Sn (001) surface in Cmce, no. 64, 6.5 Å thick by DFT (PBE) -> γ_surf 0.3 J/m^2 [experiment: Sn (phase not stated): mean surface energy 0.68 J/m² (at melting point)]
InGa3P3As in P3m1 by DFT (PBE) -> calculated maximum gap around the Fermi energy 0.561 eV, calculated highest occupied to lowest unoccupied eigenvalue gap 0.561 eV
TaTe4 (100) surface in P4/mcc, no. 124, 13.0 Å thick by DFT (PBEsol) -> mean nearest-neighbour distance 2.870 angstrom, vertical distance between the film's topmost and bottommost nuclei 10.84 angstrom, shortest nearest-neighbor distance 2.847 angstrom
MoReS4 in Pm, no. 6, 2D form, number of layers: 1 by DFT-LDA -> near-Fermi-level density of states (DOS, window half-width ≈ 0.2 eV) 0.505 states/eV per atom
BPC2 in P2221, (110) surface, 11.4 Å film by PET-OMat-S (machine-learned potential) -> γ_surf 1.7 J/m^2
Co3Al8 (100) surface in C2/m, no. 12, 12.1 Å thick by DFT-LDA -> near-Fermi-level density of states (DOS, window half-width ≈ 0.2 eV) 0.384 states/eV per atom
Mo6IrCu in P4/mmm, no. 123 by DFT (PBE) -> near-Fermi-level density of states (DOS, window half-width ≈ 0.4 eV) 0.848 states/eV per atom
InAlSeTe in P3m1, no. 156, 2D form, number of layers: 1 by optB88-vdW (remark: doubtful) -> ionization energy 6.4 eV
MgZnSnO4 in Imma, no. 74 by DFT (PBE) -> effective mass of electrons 0.21 m_e
TaW2MoSe8 in Pmm2, no. 25, neutral tungsten monovacancy (site 1 of 2), cell size N_atoms = 24 by PBE+D3(BJ) -> near-Fermi-level density of states (DOS, window half-width ≈ 0.4 eV) 0.273 states/eV per atom
PtSe2O5 in C2/c, no. 15 by rVV10 -> atomic volume 15 A^3/atom
wurtzite HgTe (10-10) surface in P6_3mc, no. 186, 4.0 Å thick by HSE03 -> ionization energy 5.3 eV [experiment: HgTe (F-43m): ionisation energy 5.5 eV (photoelectric threshold)]